Computed values

CuZn2GaTe4 [I-42m] by r²SCAN → formation energy from the elements -0.45 eV atom⁻¹
Ag2Te3 [R-3m], (01-12) face by r2SCAN+rVV10 → surface energy per unit area 0.42 J m-2
LaCuZn12 [Fm-3c], spin-orbit: if heavy by phonons alone in r2SCAN, at 300 K → ρ_ph(300 K) from r2SCAN with any SOC correction 14.72 μΩ·cm, electron mean free path λ at room temperature (r2SCAN, with any SOC correction) 23.8 nm
V5C2 [C2/c] by r²SCAN → shear elastic modulus 127 GPa, Young's modulus of elasticity 329 GPa
Cs7Cu7O12(O2)2 [P-1] by r2SCAN+U → shear elastic modulus 9 GPa, Young's modulus of elasticity 23 GPa
NbBO4 [I41/amd] by r²SCAN → calculated E_gap 3.10 eV
SrCuAsH [P4/nmm] by r2SCAN+rVV10 → magnetic moment 0.00 μB per atom
wakefieldite (YVO4) by r²SCAN → formation energy from the elements -3.29 eV atom⁻¹
AlSi [P-1] by r²SCAN → shear elastic modulus 48 GPa, Young's modulus of elasticity 117 GPa
Na3BSe3 [C2/c], (110) face by r²SCAN → surface energy per unit area 0.26 J m-2
Rb2LiGaF6 [Fm-3m], element: Li by r2SCAN, harmonic → min ω_opt(Γ) (r2SCAN, < 0 if imaginary) 111 cm^-1, ω_max(Γ) (r2SCAN, no LO-TO splitting) 508 cm^-1, minimum r2SCAN phonon frequency at cell-doubling zone-boundary points (negative if imaginary) 57 cm^-1, largest imaginary phonon frequency (r2SCAN, given as negative, 0 if none) 0 cm^-1, highest lattice vibrational frequency from the r2SCAN meta-GGA 508 cm^-1, first moment of the normalized r2SCAN phonon density of states 234 cm^-1
Cs2Te2S [P21], (120) surface by r2SCAN+rVV10 → surface energy per unit area 0.27 J m-2
BaTiO3 [Amm2] by r2SCANh → magnetic moment 0.00 μB per atom
BaNiO3 [R-3m] by HSE06 → calculated E_gap 1.84 eV
ScHf4MoTc2O [P4/mmm] by r²SCAN → magnetic moment 0.00 μB per atom
Al2HfTi2O9 [R-3c], temperature: 300 by HSE06 → lattice thermal conductivity along the most conductive direction at room temperature from the Boltzmann transport equation with HSE06 6.89 W/m-K, isotopically pure mean κ_L at room temperature (HSE06, BTE) 6.81 W/m-K, HSE06-BTE ratio of four-phonon to total scattering for heat-conducting modes at room temperature 3.5 %, phonon mean free path at 50% cumulative lattice thermal conductivity at room temperature (BTE, HSE06) 50.2 nm, κ_L along a at room temperature (HSE06, BTE) 6.89 W/m-K, HSE06 phonon thermal conductivity in the b direction at room temperature from Boltzmann transport theory 6.89 W/m-K
MgB2C [Amm2], spin-orbit: if heavy by r²SCAN → ρ(300 K) for 8 nm × 8 nm wire (r2SCAN, SOC-corrected where applicable) 44.2 μΩ·cm
Mg2B2N [R-3m], (01-15) face by r²SCAN → surface energy per unit area 0.90 J m-2
Mg2Cu [Fddd] by r²SCAN → magnetic moment 0.00 μB per atom
Pb2In2S5 [C2/m] by HSE06 → calculated E_gap 1.61 eV
YMg4Al7C8 [P1] by r2SCANh → calculated minimum direct band gap 2.25 eV, density 3.27 g/cc
Ag2SiS3 [Cmc21] by r²SCAN → B_0 57 GPa
Cs6Ta5ReOCl4F30 [P1] by r2SCAN+rVV10 → density 4.82 g/cc, energy relative to competing phases 35 meV per atom, cohesion energy 5.13 eV atom⁻¹
Sc3BeB5 [R32] by r2SCAN+rVV10 → formation energy from the elements -0.73 eV atom⁻¹